First-principles data

At the r2SCAN meta-GGA level, an O atom (bonded to 4 Zn at 1.90 to 2.12 Å) in a-InZnO (In:Zn = 1:3) (defect-free, quenched sample 3) (remark: such values missed their lab check; a learned potential made the glass) shows a ¹⁷O NMR quadrupolar coupling parameter C_Q of -2.16 MHz and an EFG asymmetry parameter η of 0.83.

According to LAK on r²SCAN geometries, an O atom (bonded to 3 In and 1 Ga at 1.86 to 2.28 Å) in amorphous phase of In-Ga-Zn-O with 4:2:3 cation stoichiometry (defect-free, quenched sample 4) (remark: such values missed their lab check; a learned potential made the glass) has a ¹⁷O NMR quadrupolar coupling parameter C_Q of 2.52 MHz.

According to HSE06 on r²SCAN geometries, an O atom (bonded to 3 Ga; 3.26 Å from the defect) at an O vacancy holding one H (charge -1; as H on metal; the missing O was bonded to 3 Ga; nearest metals Ga at 1.5 Å, Ga at 1.6 Å, Ga at 2.1 Å, Ga at 2.7 Å and Ga at 3.4 Å) in amorphous phase of In-Ga-Zn-O with 1:4:1 cation stoichiometry (remark: such values missed their lab check; a learned potential made the glass; metals trap two of the electrons, and in HSE06 such forms are almost never as stable as charge +1) has a ¹⁷O NMR quadrupolar coupling parameter C_Q of 5.56 MHz.

At the LAK on r²SCAN geometries level, an O atom (bonded to 3 Ga; 2.57 Å from the defect) at an O vacancy holding one H (charge -1; as H on metal; the missing O was bonded to 3 Ga; nearest metals Ga at 1.6 Å, Ga at 1.9 Å, Ga at 2.4 Å, Ga at 3.2 Å and Ga at 3.5 Å) in am-Ga2O3 (remark: such values missed their lab check; a learned potential made the glass; metals trap two of the electrons, and in HSE06 such forms are almost never as stable as charge +1) shows a ¹⁷O NMR quadrupolar coupling parameter C_Q of 4.45 MHz.

According to HSE06 on r²SCAN geometries, an O atom (bonded to 2 In, 1 Ga and 1 Zn at 1.88 to 2.16 Å) in amorphous phase of In-Ga-Zn-O with 3:1:2 cation stoichiometry (defect-free, quenched sample 2) (remark: such values missed their lab check; a learned potential made the glass) has a ¹⁷O NMR quadrupolar coupling parameter C_Q of 3.04 MHz.

At the LAK on r²SCAN geometries level, an O atom (bonded to 1 Ga and 3 Zn at 1.87 to 2.06 Å) in amorphous In-Ga-Zn oxide (In:Ga:Zn = 1:1:4) (defect-free, quenched sample 2) (remark: such values missed their lab check; a learned potential made the glass) shows a ¹⁷O NMR quadrupolar coupling parameter C_Q of -2.70 MHz.

At the HSE06 on r²SCAN geometries level, an O atom (bonded to 2 Ga; to 1 In and 2 Ga without the defect; 2.48 Å from the defect) at an O vacancy (charge +2; the missing O was bonded to 1 In and 1 Ga; nearest metals In at 2.4 Å, Ga at 2.5 Å, In at 3.0 Å, Ga at 3.3 Å and Zn at 3.3 Å) in low-density a-InGaZnO4 (ρ = 4.75 g/cm³) (remark: such values missed their lab check; a learned potential made the glass; includes a lasting rearrangement of the glass) shows a ¹⁷O NMR quadrupolar coupling parameter C_Q of -6.04 MHz.

At the r2SCAN meta-GGA level, an O atom (bonded to 3 In at 2.05 to 2.21 Å) in amorphous phase of In-Ga-Zn-O with 10:1:1 cation stoichiometry (defect-free, quenched sample 1) (remark: such values missed their lab check; a learned potential made the glass) shows a ¹⁷O NMR quadrupolar coupling parameter C_Q of 5.65 MHz and an EFG asymmetry parameter η of 0.56.

At the r2SCAN meta-GGA level, an O atom (bonded to 4 In at 2.10 to 2.41 Å) in amorphous In-Ga-Zn oxide (In:Ga:Zn = 2:1:1) (defect-free, quenched sample 5) (remark: such values missed their lab check; a learned potential made the glass) shows a ¹⁷O NMR quadrupolar coupling parameter C_Q of 1.78 MHz and an EFG asymmetry parameter η of 0.88.

According to HSE06 on r²SCAN geometries, an O atom (bonded to 1 Ga and 3 Zn; 2.49 Å from the defect) at interstitial H (charge -1; as a hydroxyl; nearest metals Ga at 2.3 Å, Zn at 2.3 Å, Zn at 2.4 Å, Zn at 2.6 Å and Zn at 2.7 Å) in a-GaZnO (Ga:Zn = 1:2) (remark: such values missed their lab check; a learned potential made the glass; metals trap two of the electrons, and in HSE06 such forms are almost never as stable as charge +1; includes a lasting rearrangement of the glass) has a ¹⁷O NMR quadrupolar coupling parameter C_Q of -2.59 MHz.

According to LAK on r²SCAN geometries, an O atom (bonded to 3 Ga and 1 Zn; 2.80 Å from the defect) at an O vacancy (charge +2; the missing O was bonded to 1 Ga and 2 Zn; nearest metals Ga at 2.3 Å, Zn at 2.9 Å, Ga at 2.9 Å, Zn at 2.9 Å and Ga at 3.3 Å) in a-GaZnO (Ga:Zn = 5:1) (remark: such values missed their lab check; a learned potential made the glass) has a ¹⁷O NMR quadrupolar coupling parameter C_Q of 3.38 MHz.

At the HSE06 on r²SCAN geometries level, an O atom (bonded to 2 In and 1 Ga at 1.85 to 2.13 Å) in a-InGaO (In:Ga = 1:1) (defect-free, quenched sample 2) (remark: such values missed their lab check; a learned potential made the glass) shows a ¹⁷O NMR quadrupolar coupling parameter C_Q of 5.65 MHz.

According to LAK on r²SCAN geometries, an O atom (bonded to 2 In and 2 Zn; 3.05 Å from the defect) at an O vacancy holding one H (charge +1; as H on metal; the missing O was bonded to 2 In and 2 Zn; nearest metals In at 2.1 Å, Zn at 2.2 Å, Zn at 2.6 Å, In at 2.6 Å and Zn at 3.3 Å) in a-InZnO (In:Zn = 2:1) (remark: such values missed their lab check; a learned potential made the glass) has a ¹⁷O NMR quadrupolar coupling parameter C_Q of 2.48 MHz.

According to LAK on r²SCAN geometries, an O atom (bonded to 2 Ga and 2 Zn; 3.55 Å from the defect) at interstitial H (charge +1; as a hydroxyl; nearest metals Ga at 2.4 Å, Ga at 2.5 Å, Zn at 2.8 Å, Zn at 2.9 Å and Zn at 3.3 Å) in a-GaZnO (Ga:Zn = 2:1) (remark: such values missed their lab check; a learned potential made the glass; includes a lasting rearrangement of the glass) has a ¹⁷O NMR quadrupolar coupling parameter C_Q of 2.69 MHz.

According to r2SCAN meta-GGA, an O atom (bonded to 1 In, 1 Ga and 2 Zn; 2.99 Å from the defect) at an O vacancy holding one H (charge +1; as H on metal; the missing O was bonded to 1 In, 1 Ga and 2 Zn; nearest metals Ga at 1.9 Å, Zn at 2.0 Å, Zn at 2.4 Å, In at 2.8 Å and Zn at 3.6 Å) in amorphous phase of In-Ga-Zn-O with 1:3:6 cation stoichiometry (remark: such values missed their lab check; a learned potential made the glass) has a ¹⁷O NMR quadrupolar coupling parameter C_Q of -2.13 MHz and an EFG asymmetry parameter η of 0.75.

According to LAK on r²SCAN geometries, an O atom (bonded to 1 In, 1 Ga and 1 Zn; 2.80 Å from the defect) at interstitial H (charge -1; as a hydroxyl; nearest metals Zn at 2.3 Å, Ga at 2.5 Å, In at 2.7 Å, In at 2.7 Å and In at 2.7 Å) in amorphous In-Ga-Zn oxide (In:Ga:Zn = 3:2:1) (remark: such values missed their lab check; a learned potential made the glass; it may ionize in a larger cell; metals trap two of the electrons, and in HSE06 such forms are almost never as stable as charge +1; includes a lasting rearrangement of the glass) has a ¹⁷O NMR quadrupolar coupling parameter C_Q of 4.31 MHz.